Computed values

| formula | symmetry | case | functional | remark | result |
|---|---|---|---|---|---|
| monoclinic O₂Zr | P2₁/c | Al_Zr–C_O, charge +2, spin 1/2, on the O site with 3 Zr at a mean 2.09 Å, about C1 symmetry, nucleus: Zr with 7 O at 2.03 to 2.36 Å, 3.41 Å from the atom with the most spin | HSE | the isotropic part lacks core polarization | axial hyperfine parameter b of ⁹¹Zr (defined by A∥ = a + 2b) -1.05 MHz |
| bare Ir(111) | - | surface Ir atom (bonded to 9 Ir, and to Ti of the adsorbate; 0.1 Å above the adsorbate-free surface's top heavy atom; one of 2 alike) beside the adsorbed product of the step Ti(NMe2)3* → Ti(NMe2)2* + NMe2* (earlier: Ti(NMe2)4 dissociates at its bond to NMe2), coverage 0.98 per nm² | r²SCAN on r²SCAN+rVV10 geometries | the product may have lower forms | Q_Bader of Ir (ground state) -0.37 e; Bader charge on core-ionised Ir, counting the hole's positive charge -0.49 e; range of initial-state Ir 4f7/2 core-level shifts among like atoms (max − min) 0.08 eV |
| Ga-Zn-O in the amorphous phase (Ga:Zn at. ratio 5:1) | - | Ga atom (bonded to 4 O at 1.83 to 1.98 Å), pristine, quenched model 8 | LAK on r²SCAN geometries | such values missed their lab check; a learned potential made the glass | ⁷¹Ga quadrupole coupling constant (C_Q) -26.2 MHz |
| polar orthorhombic HfO₂ (space group 29) with cation-site Sc at 6.25% and compensating O vacancies on 1.56% of the O sublattice | - | lattice-matched to the polar phase's (111) plane under +3% biaxial strain, own minimum-energy orientation, cation disorder from a single Hf₃₀Sc₂O₆₃ SQS | GGA-PBEsol | not checked against measurements | shortest cell edge in the pseudocubic setting 5.078 Å; intermediate pseudocubic lattice constant 5.102 Å; longest pseudocubic lattice parameter 5.288 Å |
| B3 AlSb | - | Feᵢ, neutral charge state, spin moment 2 μB, defect density 1×10²⁰ cm⁻³ | r²SCAN + T-matrix and Boltzmann transport | this method missed its lab check; leaves out scattering by the defect's spin or reorientation | lattice thermal conductivity κL at 300 K for a boundary mean free path of 20 nm 5.14 W m-1 K-1; lattice thermal conductivity κL at 300 K for a boundary mean free path of 100 nm 11.7 W m-1 K-1; lattice thermal conductivity κL at 300 K for a boundary mean free path of 1000 nm 22.5 W m-1 K-1 |
| a Si vacancy near the interface of HfO2 on Si(001) | - | 0.3 Å into the Si from interface 2, the lower (001) face of Si against HfO2, at a site bonded to 2 O + 2 Si | TASK | one site in one model; shallow levels aren't counted; includes a wider rearrangement of the stack | charge state of lowest formation energy with EF at the silicon valence band edge 2 e; q(EF = EC), Si 0.00 e |
| Pca2_1 HfO₂ (001) slab in vacuum (6 cation layers) | - | 2 HF added per 26 Å² cell on each of the two surfaces, polar c axis, (+) and (−) faces those of the as-cut slab | r²SCAN on r²SCAN+rVV10 geometries | not checked against measurements; the film left that phase as it relaxed, and what it became depends on the search; sensitive to the arrangement of H | vacuum level difference between the polar faces (positive minus negative) 0.00 eV |
| all-amorphous Al₂O₃-on-InGaZn₄O₇ stack | - | Zn atom (bonded to 3 O at 1.88 Å; 2.6 Å from the defect's centre; 2.7 Å into the amorphous InGaZn4O7 from the interface) at an O vacancy (charge +2; 1.4 Å into the amorphous InGaZn4O7 from the interface) in a stack | HSE06 ΔSCF | atoms' shifts narrowly missed their lab check; one small model of the interface | Zn 2p XPS peak shift toward higher binding energy from the average position inside the amorphous InGaZn₄O₇ before the defect is introduced 1.14 eV |
| 4H-CSi | - | Ir_Si, 4H polytype, charge -1, spin 1, on the hexagonal site of Si, about Cs symmetry, nucleus: C with 4 Si at 1.88 to 1.90 Å, 4.75 Å from the atom with the most spin | DD-PBE0 on HSE06 geometries | the ground state is unsure | isotropic HFCC for ¹³C 10.5 MHz; ¹³C anisotropic hyperfine parameter b (A∥ = a + 2b) 1.03 MHz; Voronoi atomic spin population ρ 0.021 electrons |
| monoclinic HfO₂ (P21/c) alloyed with Al and Mo at 6.25% and 3.12% of the metal sites, respectively | - | fully relaxed Hf₂₉Al₂MoO₆₄ supercell, one special quasi-random structure | r²SCAN+rVV10 | not checked against measurements | calculated energy gap (counting any defect levels) 2.0 eV |
| aqueous conversion of [Mn(C3H4N2)2(H2O)5]²⁺ (pentagonal bipyramidal, sextet, ligand bound by 2 ring N, protonated at ring N ×2) to [Mn(C3H4N2)2(H2O)4]²⁺ (octahedral, sextet, ligand bound by 2 ring N, protonated at ring N ×2) | - | balanced by liquid water; ligand, in any protonation state: pyrazole | LC-ωPBE-D3(BJ)/SMD//B3LYP-D4 with no outer waters | not checked against measurements | ΔG° at 25 °C -26.8 kJ mol⁻¹ |
| HfO₄Si | I4₁/amd | Zn_Hf, charge -1, spin 1/2, about Cs symmetry, nucleus: O with 1 Si at 1.63 Å and 2 Hf at 2.12 to 2.30 Å, 2.64 Å from the atom with the most spin, mean of 2 alike | HSE | this charge is never the stable one | ¹⁷O HFC principal value Aii (lowest in magnitude) 1.48 MHz; principal component of A(¹⁷O) with the second-largest magnitude 1.77 MHz; ¹⁷O HFC principal value Aii (greatest in magnitude) -22.0 MHz; core-polarization contribution to the ¹⁷O isotropic hyperfine coupling constant 6.36 MHz |
| one adsorbed Cu atom on an Fe(100) substrate | - | - | transition-state theory on RPBE | the same calculation in r2SCAN+rVV10 missed its lab check on barriers; the prefactor is assumed, and may be tenfold off | Γex per path for adatom exchange with a surface atom at 25 °C 43 s⁻¹; Γex per path for adatom exchange with a surface atom at 100 °C 6400 s⁻¹; Γex per path for adatom exchange with a surface atom at 250 °C 1.9e+06 s⁻¹; Γex per path for adatom exchange with a surface atom at 400 °C 4.5e+07 s⁻¹ |
| pristine (111) facet of Pd | - | ordered monolayer of the amine C10H6F17N (R-NH2 → RNH2*, R = 1H,1H,2H,2H-perfluorodecyl), packing density 3.05 molecules/nm², 1 per supercell | rev-vdW-DF2 | r2SCAN+rVV10's magnetism here may be an artefact | number of gauche defects in the tails 0 per cell; average number of bonds between adsorbate and surface, Nb 1 per molecule; adsorbate nitrogen to surface palladium bond length 2.15 Å |
| gaseous Si(NEt2)(OMe)2 | - | name: (diethylamido)dimethoxosilicon | binary-encounter-Bethe (BEB) theory on G0W0 levels//ωB97X-D3(BJ) | not checked against measurements | total ionization cross section at an incident electron energy of 8 eV 0.0745 Å²; total ionization cross section at an incident electron energy of 10 eV 0.494 Å²; total ionization cross section at an incident electron energy of 12 eV 1.21 Å²; total ionization cross section at an incident electron energy of 15 eV 3.62 Å²; total ionization cross section at an incident electron energy of 20 eV 9.39 Å²; total ionization cross section at an incident electron energy of 30 eV 18.1 Å² |
| reaction CO* → C* + O* on Mo(110) precovered with 2.3 acac per nm² | - | 1.75 nm² cell, acac: acetylacetonate | harmonic transition-state theory on rev-vdW-DF2 | this method missed its lab check on clean surfaces' barriers; the layer has a lower arrangement that the search missed; any barrier to entering the layer is left out | log₁₀ of the reaction probability per gas-surface collision at 300 °C, without blocking by the layer 0.0 |